Crystal  Symmetry  System  Method  Remark  Mean density of states in a window of roughly ±0.4 eV centred on EF [states/eV per atom]
AgCu2I2Br2  Cmm2  1 + 1 superlattice  r2SCAN  doubtful: the average over energy may be far from the value at the Fermi level itself, and can even change the other way  0.807
tetragonal La2Rh2B2CN  No. 99  superlattice with 1/1 periodicity  vdW-DF-cx  -  0.358
cubic Nb3Tl  No. 223  -  LDA  -  1.352
NbMoAs2  Imm2  1 + 1 superlattice  vdW-DF3-opt1  -  0.461